Computed values

[Ni(C₂H₄NO₂)₂(H₂O)₂] (solvent: water), octahedral, triplet, ligand bound by 2 amine N and 2 carboxyl O; ligand, in any protonation state: glycinate by ωB97M-V/SMD//B3LYP-D4 with no outer waters => Wiberg bond order of the Ni–O(carboxyl) bond 0.18, WBI of the Ni–N bond to the ligand's amino group 0.21, Ni–OH2 Wiberg bond index 0.13
[Ni(C₆H₄NO₂)(H₂O)₄]⁺ in aqueous solution, octahedral, triplet, ligand bound by 1 carboxyl O and 1 ring N; ligand, in any protonation state: picolinate by ωB97M-V/SMD//B3LYP-D4 with no outer waters => Wiberg bond order of the Ni–O(carboxyl) bond 0.20, Ni-N(ring) bond order (Wiberg) 0.22, Ni–OH2 Wiberg bond index 0.15